{"compound": "the gas-phase oxidative addition Ru(tmm)(CO)2 + N2H4 → Ru(NH2)2(tmm)(CO)2", "system": "tmm: trimethylenemethane", "method": "transition-state theory with Eckart tunneling on PBE0-D3(BJ)//ωB97X-D3(BJ)", "remark": "the same calculation in ωB97M-V missed its lab check on rates; spin-contaminated; needs a change of spin, so may be far slower; may be far slower at low pressure; the pair may be trapped as a complex", "log10 of the HPL rate coefficient (cm³ molecule⁻¹ s⁻¹) on the singlet PES at 100 °C": -39.3, "log10 of the HPL rate coefficient (cm³ molecule⁻¹ s⁻¹) on the singlet PES at 200 °C": -34.0, "log10 of the HPL rate coefficient (cm³ molecule⁻¹ s⁻¹) on the singlet PES at 300 °C": -30.5, "log10 of the HPL rate coefficient (cm³ molecule⁻¹ s⁻¹) on the singlet PES at 400 °C": -28.0}